Crystal  Space group  Case  Theory  Remark  Result
SiO2-capped Si0.75Ge0.25(110) pseudomorphically strained to silicon  -  O atom (bonded to 2 Si at 1.61 to 1.68 Å with an angle of 140°; 3.3 Å from the defect's centre; 0.8 Å into the amorphous SiO2 from the interface) at a Si dangling bond (backed by three Si, a centre of the Pb family) (charge -1; 0.5 Å into the Si0.75Ge0.25 from the interface) in a stack  HSE06 ΔSCF  atoms' shifts narrowly missed their lab check; one small model of the interface  core-level O 1s binding-energy shift (relative to the same atom without the defect) -0.57 eV
clean Si(111)-2×2 with adatoms  -  reaction InCl3(g) → InCl2* + Cl* (dissociative adsorption; InCl2 goes to the Si rest atom and Cl to the Si adatom) at an adatom and the nearest rest atom (bare Si and bare Si), 1.54 nm² cell  r2SCAN+rVV10  this method missed its lab check on barriers; no saddle was found  activation barrier (from the start of the path) 0.00 eV
single O atom inserted into amorphous Ru46W28N26  -  over-barrier hopping only, averaged over simulation cells  PBEsol + harmonic transition-state theory on rescaled r2SCAN geometries and vibrations  not checked against measurements; the glass itself settled at a site, which makes this unsure; a most stable site has a host atom moved to another place, and a lower one may have been missed; leaves out a cell with no converged saddle; for H in metallic glasses such barriers are mostly above the measured ones; a learned potential made the glass; may be off by several orders of magnitude  log10 of the diffusivity in m²/s (25 °C) -44.7; log10 of the diffusivity in m²/s (100 °C) -37.0; log10 of the diffusivity in m²/s (400 °C) -23.5
SiO2 on Si3N4  -  Si atom (bonded to 4 N at 1.71 to 1.84 Å; 3.1 Å from the defect's centre; 6.9 Å into the amorphous Si3N4 from the other interface) at an N vacancy (charge -2; spin moment 1 μB; 4.6 Å into the amorphous Si3N4 from the interface) in a stack  r2SCAN ΔSCF on HSE06 geometries  atoms' shifts narrowly missed their lab check; one small model of the interface; the mean of any spin-split line; atoms move off their sites; the frozen core made Si's shifts 12% too large in test molecules  core-level Si 2p binding-energy shift (relative to the mean line inside the amorphous Si3N4 without the defect) -0.76 eV
amorphous In-Ga-Zn oxide (In:Ga:Zn = 1:2:1)  -  Ga atom (neighbours O at 1.83, 1.84, 1.87 and 1.92 Å; nearest metal In at 3.09 Å; 3.19 Å from the defect) at an O vacancy (charge +2; the missing O was bonded to 1 In, 2 Ga and 1 Zn; nearest metals In at 2.2 Å, Ga at 2.3 Å, Ga at 2.3 Å, Zn at 2.4 Å and Ga at 3.2 Å)  r2SCAN ΔSCF  not checked against measurements; a learned potential made the glass; includes a lasting rearrangement of the glass; without the cell's charged background, about 0.2 eV higher per unit of positive charge  core-level Ga 2p binding-energy shift (relative to its element's mean in the defect-free film) 0.62 eV
reaction Al(CH2CHCH2)(N(CH3)2)2* → Al(N(CH3)2)2* + CH2CHCH2* on Al-terminated Ni2Al3(10-11)  -  -  RPBE//rev-vdW-DF2  the barrier may be too low, as DFT didn't follow the whole path; the barrier may be far too high, as the path may not begin at the reactant's lowest pose  activation barrier from the adsorbed reactant 0.39 eV; energy of the transition state relative to the gas-phase reactant -1.06 eV
reaction Mo(CH2CHCH2)Cp(CO)2* → Mo(cyclo[CCHCHCHCH])(CH2CHCH2)(CO)2* + H* on Mo(321) precovered with 6.6 CO per nm²  -  periodic surface cell of 1.67 square nanometres  harmonic transition-state theory on optB88-vdW//rev-vdW-DF2  the same calculation in rev-vdW-DF2 missed its lab check on clean surfaces' barriers; the barrier may be far too high, as the path may not begin at the reactant's lowest pose; the barrier may be too low, as DFT didn't follow the whole path; any barrier to entering the layer is left out; may be too fast, as any rise to the separated fragments isn't counted  log10 of the reaction probability per collision from the gas (300 °C, if the layer doesn't block it) 0.0
amorphous In-Ga mixed oxide with a molar In-to-Ga ratio of 1:5  -  O atom (bonded to 4 Ga; 2.51 Å from the defect) at an O vacancy with two H 4.2 and 7.2 Å away (charge +2; as one H on metal and a hydroxyl; the missing O was bonded to 3 Ga; the metals nearest to the vacant site are Ga at 1.9 Å, Ga at 2.2 Å, Ga at 2.3 Å, Ga at 3.0 Å and Ga at 3.0 Å)  r²SCAN  such values missed their lab check; a learned potential made the glass  quadrupole coupling C_Q of ¹⁷O -2.69 MHz; field-gradient asymmetry η 0.08
a-Si3N4 with 4.3 NH2/nm² and 4.3 NH/nm²  -  C atom (in a molecule with no bond to the surface; bonded to 3 H and C) of intact adsorbed acetic acid, coverage 0.86 × 10¹⁴ cm⁻²  HSE06 ΔSCF on r2SCAN+rVV10 geometries  not checked against measurements; one small patch, and a learned potential made the glass; the surface is metastable, as it has a lower form  core-level C 1s binding-energy shift (relative to C bonded to 3 H and C in gaseous AcOH) -2.12 eV
a free-standing (111) film of 5 cation layers cut from cubic (Fm-3m) ZrO2  -  at +3% biaxial strain, bare, held to its symmetry  r2SCAN+rVV10  not checked against measurements; keeps its phase only while its symmetry is held  mean bond length of O bound to 3 cations (at the surface) 2.26 Å; mean Bader charge of O bound to 3 cations (at the surface) -1.35 e; mean bond length of O bound to 4 cations (at the surface) 2.21 Å; mean Bader charge of O bound to 4 cations (at the surface) -1.35 e
cubic scandium sesquioxide  -  magnesium substitutional on scandium, 6-fold O-coordinated Sc site, mean distance 2.12 Å, total magnetic moment 1 μB for q = 0 and 0 μB for q = -1, metastable configuration for q = 0  HSE06  the same atoms are lower as another defect; such values missed their lab check  effective phonon energy (charge 0, along the 0/-1 configuration coordinate) 40 meV; relaxation energy (charge -1, from the geometry of charge 0) 1.44 eV; Huang Rhys factor (charge -1, from the geometry of charge 0) 26; effective phonon energy (charge -1, along the 0/-1 configuration coordinate) 51 meV; emission width at 0 K (electron capture at charge 0) 0.67 eV
single Sn impurity in organosilicate low-k glass (SiCOH) with one methyl group for each three Si  -  q = +1, midgap Fermi level, mean over the most stable site in each supercell  PBEsol on r2SCAN geometries  not checked against measurements; the glass is a bond-switching model  solution energy (against bulk Sn) 2.66 eV; solution energy (against a free Sn atom) -0.91 eV
wurtzite AlN  P63mc  Ca on Al's site next to Zn on Al's site, charge 0, spin 1, about C1 symmetry, nucleus: Zn with 4 N at 1.98 to 2.04 Å, part of the defect, 3.96 Å from the atom with the most spin  PBEsol on HSE06 geometries  -  quadrupole coupling eQVzz/h of ⁶⁷Zn 21.2 MHz; net spin on the atom (in its Voronoi cell) 0.055 electrons
amorphous In-Ga-Zn oxide (In:Ga:Zn = 10:1:1)  -  O atom (neighbours Ga at 1.91 Å (which has 5 O), Zn at 2.05 Å (5 O), In at 2.31 Å (6 O), In at 2.57 Å (6 O)), defect-free, quenched sample 7, rearranged to a lower form, 1 eV broadening, energy scale calibrated to ZnO's measured peak  LAK with a full core hole on r2SCAN geometries  such values missed their lab check; a learned potential made the glass  onset of the O K-edge absorption (where the cross-section reaches 0.25 Mb) 531.64 eV; centroid of the O K-edge absorption (over 528 to 548 eV) 538.28 eV; peak energy of the O K-edge absorption (1st of 4 peaks) 533.4 eV; peak energy of the O K-edge absorption (2nd of 4 peaks) 537.8 eV; peak energy of the O K-edge absorption (3rd of 4 peaks) 541.2 eV; peak energy of the O K-edge absorption (4th of 4 peaks) 546.4 eV
CH3O adsorbed on Co/Si-terminated CoSi2(110)  -  periodic surface cell of 1.21 square nanometres  RPBE//rev-vdW-DF2  not checked against measurements  mean formation energy per adsorbate (0.8 per nm², against CH4(g), H2O(g) and H2(g)) 0.56 eV; mean formation energy per adsorbate (3.3 per nm², against CH4(g), H2O(g) and H2(g)) 0.69 eV; mean formation energy per adsorbate (4.9 per nm², against CH4(g), H2O(g) and H2(g)) 0.87 eV; mean formation energy per adsorbate (6.6 per nm², against CH4(g), H2O(g) and H2(g)) 0.98 eV; mean formation energy per adsorbate (8.2 per nm², against CH4(g), H2O(g) and H2(g)) 1.19 eV; mean formation energy per adsorbate (9.9 per nm², against CH4(g), H2O(g) and H2(g)) 1.50 eV
4H-carborundum  -  fluorine at an interstitial site adjacent to a vanadium substitutional on silicon, 4H, quasi-cubic Si site, q = +1, S = 1/2, approx. C1 symmetry  DD-PBE0 on HSE06 geometries  -  net spin on all the C atoms 0.03 electrons; net spin on all the F atoms 0.02 electrons; net spin on all the Si atoms 0.05 electrons; net spin on all the V atoms 0.91 electrons
amorphous oxide with a metal composition of In:Ga:Zn = 2:1:1  -  Ga atom (bonded to 4 O; 3.75 Å from the defect) at an O vacancy holding two H (charge 0; as two H on metals; the missing O was bonded to 3 In; nearest metals In at 1.9 Å, In at 2.1 Å, In at 2.3 Å, In at 3.1 Å and Ga at 3.4 Å)  HSE06 on r2SCAN geometries  such values missed their lab check; a learned potential made the glass  quadrupole coupling C_Q of ⁷¹Ga 12.0 MHz
extra H2O (molecular or dissociated to form two hydroxyls) in amorphous Ga2O3  -  mean over sites at the edges of voids, EF at the conduction-band minimum, relative to water vapour  HISS  a learned potential made the glass; not checked against measurements, and a related check on crystals missed; without dispersion  formation energy (charge 0, as two hydroxyls) -0.95 eV; formation energy (charge 0, as a whole molecule) -0.42 eV
amorphous oxide with a metal composition of In:Ga:Zn = 1:3:2  -  O atom (bonded to 2 In and 2 Zn; 2.95 Å from the defect) at interstitial H (charge -1; as a hydroxyl; nearest metals Ga at 2.3 Å, Zn at 2.5 Å, Zn at 3.0 Å, In at 3.2 Å and Zn at 3.4 Å)  LAK on r2SCAN geometries  such values missed their lab check; a learned potential made the glass; metals trap two of the electrons, and in HSE06 such forms are almost never as stable as charge +1  quadrupole coupling C_Q of ¹⁷O -1.47 MHz
thermal ALD of TiSi onto the Si-terminated TiSi(210) substrate (b < c < a axis convention) with an Ti(N(CH3)2)4 → SiHCl3 → H2 cycle  -  doses: 10 Pa for 2 s then 100 Pa for 10 s then 100 Pa for 10 s, with 5 s purges  a mean-field microkinetic model on optB88-vdW//rev-vdW-DF2 (worse than guessing on published processes)  this model missed its lab check; growth from the precursor alone may be false; the model has no sink for the precursor's carbon, so any that stays limits growth; some by-products' volatility is assumed; saturation is unsure, as dense layers rebuild the surface; unlimited, CVD-like growth from an endless supply of gas, with solid TiC favoured  net Si growth per cycle (200 °C) 0.20 atoms/nm²; net Ti growth per cycle (200 °C) 0.25 atoms/nm²
calcium difluoride  Fm-3m, cubic  vacancy–yttrium complex (Vac_F–Y_Ca), ground-state configuration in each charge state  HSE06  the supercell may bias an open shell's anisotropy; not checked against measurements  transition level above the valence band top at a hydrostatic volume change of -1.5% (+1/0) 7.660 eV; transition level above the valence band top at a hydrostatic volume change of +1.5% (+1/0) 7.616 eV; transition level above the valence band top at -2% biaxial strain in the (001) plane in the most favourable orientation (+1/0) 7.619 eV; transition level above the valence band top at +2% biaxial strain in the (001) plane in the most favourable orientation (+1/0) 7.485 eV; transition level above the valence band top at -1% strain under uniaxial stress along [110] in the most favourable orientation (+1/0) 7.635 eV; transition level above the valence band top at +1% strain under uniaxial stress along [110] in the most favourable orientation (+1/0) 7.615 eV
RuO2/o-ZrO2/RuO2 stack in short circuit ((001)-oriented Pca2_1 film, O-terminated (100) electrodes)  -  8 cation planes thick, rutile RuO2 strained to fit the film, abrupt single-domain model, polarization counted from cubic fluorite, polarized from bottom to top, with one O moved from the film's outermost layer into the electrode at the top interface, one per 80 Å², neutral cell, planes counted from the interface that the polarization points away from  r2SCAN+rVV10  not checked against measurements; an electrode reconstructed; the film's middle turned into the tetragonal phase  out-of-plane polar cation-anion offset in cation plane 2 -0.04 Å; out-of-plane polar cation-anion offset in cation plane 3 -0.01 Å; out-of-plane polar cation-anion offset in cation plane 4 -0.01 Å; out-of-plane polar cation-anion offset in cation plane 5 -0.01 Å; out-of-plane polar cation-anion offset in cation plane 6 -0.02 Å; out-of-plane polar cation-anion offset in cation plane 7 0.03 Å
O-substituted N dangling bond with two Si back-bonds near the Si3N4/polar Al0.25Ga0.75N interfaces  -  1.8 Å inside the a-Si3N4 layer, measured from interface 2 with the N-face (000-1) of Al0.25Ga0.75N  r²SCAN  one site in one model; shallow levels aren't counted  stable charge across the gap of Al0.25Ga0.75N 0.00 e
single interstitial Zn atom in a-Ta50N32O18  -  geometry-optimized from the largest cavities, site average  PBEsol on r2SCAN geometries  not checked against measurements; a learned potential made the glass; the glass settled further at some sites  solution energy (against bulk Zn) 0.92 eV